r²SCAN+D3(BJ) predicts that an isolated sheet of rhombohedral Bi₂SSe₂ (space group No. 160) (3-layer stack) has a computed band gap of 0.52 eV.
HSE06 hybrid DFT gives tetragonal NiLaGeN (space group No. 129) a density of states within about 0.4 eV of the Fermi level of 0.344 states/eV per atom.
r²SCAN+rVV10 predicts that an isolated sheet of monoclinic Nb₂PdS₂Se₄ (space group No. 12) (2-layer stack) has a work function of 5.48 eV.
rev-vdW-DF2 gives an isolated sheet of rhombohedral PtSn₂Se₆ (space group No. 148) (2-layer stack) (remark: doubtful: two programs disagree under rev-vdW-DF2) a mean electron mass of 1.03 electron masses.
r2SCAN meta-GGA gives the point defect Cs_K in rhombohedral FeNaK₃Cl₆ (space group No. 167) (on 1 of 12 sublattice sites) a lattice constant a of 12.09 Å, a lattice constant c of 13.81 Å, a mean distance from the doped site to its 8 nearest neighbours of 3.381 Å and a change in volume per atom of 2.106 %.
HSE03 gives Ta8Pd (space group I4/mmm) a volume of 17.7 Å³ per atom.
MACE-MPA-0 (machine-learned potential) predicts that triclinic CdZnCu₄Ge₂S₄Te₄ (space group No. 1) has an energy of formation of -0.30 eV per atom.
HSE06 hybrid DFT gives the point defect Ta_Cr[0] in tetragonal CrMo₂TaN₂ (space group No. 99) (24-atom supercell) a density of states within about 0.4 eV of the Fermi level of 0.252 states/eV per atom, a spin polarisation near the Fermi level of 5.27 %, a net spin moment of the cell of 7.342 μB and a largest spin moment on one atom of 2.901 μB.
DFT-LDA predicts that the (10-10) surface of Mg3Y3PtSi2 (space group P-62m) (18.6 Å film) (remark: doubtful: it includes the strain energy of another functional's geometry) has a surface energy of 1.54 J/m².
vdW-DF2 gives the point defect V_Sb[0] (site 3 of 4) in monoclinic NiFeSb₆ (space group No. 12) (32-atom cell, chemical potentials of the pure elements) (remark: doubtful: it includes the strain energy of another functional's geometry) a defect formation energy of 1.07 eV.
HSE06 hybrid DFT gives the (001) surface of CaCrO3 (space group Pnma) (5.2 Å film) (remark: not the ground state) an electron affinity of 4.06 eV.
rev-vdW-DF2 predicts that monoclinic SnGeSb₄Te₈ (space group No. 12) has an energy of formation of -0.15 eV per atom.
r2SCAN meta-GGA gives a (001)-oriented surface of orthorhombic Ag₂Pd (space group No. 62) (d_slab = 4.5 Å) (remark: doubtful) a density of states within about 0.2 eV of the Fermi level of 0.358 states/eV per atom.
r2SCAN meta-GGA gives the point defect S_O (6-fold site) in orthorhombic CoLa₂O₄ (on 1 of 16 sublattice sites) (remark: doubtful: two programs disagree under PBEsol) a substitution energy of 3.77 eV.
HSE06 hybrid DFT gives the point defect V_Te[0] in a sheet of Li₂TeI₆ (63-atom supercell) a net spin moment of the cell of 2 μB and a largest spin moment on one atom of 0.242 μB.
HISS gives a (112̄0)-oriented surface of trigonal InAgAu₂Co (space group No. 156) (d_slab = 6.5 Å) (remark: doubtful: the cells may differ in a second way, such as a distortion that only some of them made, so their differences needn't come from the stated change) a work function of 4.37 eV.